rev-vdW-DF2 gives the elementary step Ni(CH2CHCH2)* + * → Ni* + CH2CHCH2* on Ni(111) a breaking Ni-C bond distance at the TS of 2.65 Å, an abs(ν_imag) at the TS, rigid slab of 52 1/cm, a net Bader charge of the adsorbate at the transition state of -0.16 e and a ZPE correction to Ea,fwd of -0.05 eV.